## Nb4Ni5Si3 in P21/m, monoclinic
DFT-r2SCAN results
cell volume per atom: 12.9 Å³ per atom

## PoSeTe in Pmn21, orthorhombic
rev-vdW-DF2 results
cell volume per atom: 35.1 Å³ per atom

## MoNi2S5 in P3m1, trigonal
r2SCAN+rVV10 results
cell volume per atom: 16.2 Å³ per atom

## BiCoO6SbSr in R3, rhombohedral
r2SCAN+U results
cell volume per atom: 12.9 Å³ per atom